- MgZnO2 in R-3m, neutral O interstitial, under -1.6% of biaxial strain in the (0001) plane ({111} on the underlying cubic axes), 28-atom cell, from the pure elements: DFT (PBE) defect formation energy 2.44 eV